Simulation summary

r2SCAN gives arsenopyrite-type IrN2 a mean atomic volume of 9.2 Å^3/atom. r2SCANh predicts that HfVO4 in P2/c has a mean atomic volume of 10.2 Å^3/atom.